Computed values

With LC-ωPBE-D3(BJ)/SMD//B3LYP-D4, we obtain for Si-H scission in the SiGe cluster model Si(GeH3)3-H by H2O, assisted by H3PO4, in water (3 extra explicit H2O, [etchant] = 1 M, direct route, no adduct) (remark: this method missed its lab check) a relative Gibbs energy of the pre-reactive complex (25 °C, separated reactants as zero) of 27.9 kJ/mol, a Gibbs energy of the activated complex minus that of the isolated reactants at 25 °C (Si–O formation and Si–H rupture with 4-fold hydrogen transfer) of 142.7 kJ/mol and a free energy of the product complex with respect to the isolated reactants at 25 °C of -7.2 kJ/mol.

With ωB97M-V/SMD//B3LYP-D4, we obtain for the Si-O hydrolysis step in acidic wet etching of SiO2 (modeled by the Si(OH)F2-OSiH3 cluster) with aqueous H3O⁺ (with 2 extra explicit water molecules and 1 M etchant, via an associative route) (remark: this method missed its lab check; probably too high, as the hydronium must stay beside the bond) a relative Gibbs energy of the pre-reactive complex (25 °C, separated reactants as zero) of 28.2 kJ/mol, a G(TS1) − G(separated reactants) for Si–O formation at 25 °C of 55.6 kJ/mol, a free energy of intermediate 1 (adduct) at 25 °C with respect to the separated reactants of 50.5 kJ/mol, a Gibbs free energy change from the isolated reactants to the second transition state (hydrogen transfer) at 25 °C of 76.6 kJ/mol, a relative Gibbs energy of the adduct INT2 (25 °C, separated reactants as zero) of 70.9 kJ/mol and a Gibbs free energy of TS3 (H transfer) relative to the separated reactants at 25 °C of 74.3 kJ/mol.

Calculations on Ge-Ge bond oxidation by HO2⁻ in water (Ge cluster model Ge(OH)F2-GeH3) (3 extra explicit H2O, [etchant] = 1 M, multistep oxidation pathway) with ωB97M-V/SMD//B3LYP-D4 (remark: this method missed its lab check) yield a relative Gibbs energy of the pre-reactive complex (25 °C, separated reactants as zero) of -7.5 kJ/mol, a Gibbs free energy change from the isolated reactants to the first transition state, where the germanium–oxygen bond forms and the germanium–germanium bond breaks, at 25 °C of 26.7 kJ/mol, a ΔG(separated reactants → intermediate) for bond cleavage without replacement at 25 °C of -38.9 kJ/mol and a free energy of the product complex with respect to the isolated reactants at 25 °C of -423.7 kJ/mol.

Calculations on HCl attack on an In(OH)2(H2O)-OIn(OH)2(H2O) cluster representing In2O3 with In–O bond rupture in aqueous medium (microsolvated by 3 additional H2O, c(preassociated etchant) = 1 mol/L, entering ligand first adds to the metal center) with ωB97M-V/C-PCM//B3LYP-D4 (remark: this method missed its lab check; includes the metal's uptake of water; the metal may hold too few waters; forms with a further bridge, which can be much lower, were left out) yield a relative Gibbs energy of the pre-reactive complex (25 °C, separated reactants as zero) of -133.5 kJ/mol, a G(TS1) − G(separated reactants) for In–Cl formation at 25 °C of -119.1 kJ/mol, a Gibbs energy with respect to the infinitely separated reactants of the intermediate with the bond intact and a new group other than water coordinated to the metal at 25 °C of -156.5 kJ/mol, a free energy of the second transition state (In–O bond breaking) relative to the isolated reactants at 25 °C of -118.2 kJ/mol and a free energy of the product complex with respect to the isolated reactants at 25 °C of -126.8 kJ/mol.

Calculations on H3PO4 attack on a Si(OH)2F-OSiH3 cluster representing SiO2 with Si–O bond rupture in aqueous medium (with 2 extra explicit water molecules and 1 M etchant, via an associative route) with r2SCAN-D4/SMD//B3LYP-D4 (remark: this method missed its lab check) yield a relative Gibbs energy of the pre-reactive complex (25 °C, separated reactants as zero) of 4.9 kJ/mol, a G(TS1) − G(separated reactants) for Si–O formation at 25 °C of 29.2 kJ/mol, a free energy of intermediate 1 (adduct) at 25 °C with respect to the separated reactants of 12.2 kJ/mol, a Gibbs free energy change from the isolated reactants to the second transition state (hydrogen transfer) at 25 °C of 44.2 kJ/mol, a relative Gibbs energy of the adduct INT2 (25 °C, separated reactants as zero) of 47.9 kJ/mol and a free energy of the product complex with respect to the isolated reactants at 25 °C of 24.8 kJ/mol.

Calculations on the HF2⁻-mediated aqueous cleavage, with NH4⁺, of the Si-Si bond of SiHF-Si on a cage edge, in a ten-atom silicon cluster model capped with H mimicking a (100) face (associative reaction path, 1 M etchant as a preformed complex, 3 added explicit waters) with r2SCAN-D4/SMD//B3LYP-D4 (remark: this method missed its lab check) yield a relative Gibbs energy of the pre-reactive complex (25 °C, separated reactants as zero) of 20.5 kJ/mol, a Gibbs energy of activation for TS1 measured from the separated reactants (Si-F formation and H transfer, 25 °C) of 33.5 kJ/mol, a free energy of intermediate 1 (adduct) at 25 °C with respect to the separated reactants of 18.3 kJ/mol, a ΔG(separated reactants → Int2) at 25 °C, with the bond cleaved and a new substituent on the central atom of 59.9 kJ/mol, a G(TS3) − ΣG(isolated reactants) for Si–O bond making with H transfer at 25 °C of 52.4 kJ/mol and a free energy of the product complex with respect to the isolated reactants at 25 °C of -79.3 kJ/mol.

With ωB97M-V/C-PCM//B3LYP-D4, we obtain for the wet-etch step in which aqueous OH⁻ breaks the Ge-O bond of the GeO2 cluster model Ge(OGeH3)2(OH)-OGeH3 (with 3 extra explicit water molecules and 1 M etchant, via an associative route) (remark: this method missed its lab check) a relative Gibbs energy of the pre-reactive complex (25 °C, separated reactants as zero) of -11.7 kJ/mol, a free energy of activation from the separated reactants to the first transition state at 25 °C (Ge–O bond formation with 2 hydrogen transfers) of 18.4 kJ/mol, a Gibbs energy of the addition intermediate at 25 °C measured from the isolated reactants of -21.2 kJ/mol, a free energy of the second transition state (Ge–O bond breaking) relative to the isolated reactants at 25 °C of 14.2 kJ/mol and a free energy of the product complex with respect to the isolated reactants at 25 °C of -6.4 kJ/mol.

With r2SCAN-D4/SMD//B3LYP-D4, we obtain for the splitting of the silicon–hydrogen bond of SiH(SiH3)2–H (a cluster mimicking silicon) by HF dissolved in water (no-adduct direct mechanism, +1 explicit H2O, 1 M etchant) (remark: this method missed its lab check) a relative Gibbs energy of the pre-reactive complex (25 °C, separated reactants as zero) of 27.3 kJ/mol, a ΔG‡ vs. separated reactants (Si–F formation, Si–H cleavage, H transfer, 25 °C) of 132.8 kJ/mol and a free energy of the product complex with respect to the isolated reactants at 25 °C of -32.9 kJ/mol.